the gas-phase dissociation Ge(OH)(iPr-amd)⁻ (rearranged) → Ge(iPr-amd) + OH⁻, iPr-amd: N,N'-diisopropylacetamidinato
functional: ωB97M-V//ωB97X-D3(BJ)
remark: not checked against measurements; the ion is at best metastable; a dipole-bound anion wouldn't show in this basis
dissociation energy at 0 K: 2.41 eV

the gas-phase dissociation CoCp(CO)(py)⁻ → CoCp(CO)⁻ + pyridine, py: pyridine
functional: ωB97M-V//ωB97X-D3(BJ)
remark: not checked against measurements; spin-contaminated
dissociation energy at 0 K: 0.38 eV

gas-phase dissociation AsMe2(OSiMe3)⁻ (in loosely held pieces) → AsMe(OSiMe3)⁻ + CH3
functional: ωB97M-V//ωB97X-D3(BJ)
remark: not checked against measurements; the ion is at best metastable
dissociation energy at 0 K: 1.52 eV

unimolecular decomposition of the isolated Cr(CO)4(PH3) cation to Cr(CO)3(PH3) + CO⁺
functional: ωB97M-V//ωB97X-D3(BJ)
remark: not checked against measurements; far from the other functionals; the double hybrid and the other functionals disagree; a ground state's spin is unsure
dissociation energy at 0 K: 9.05 eV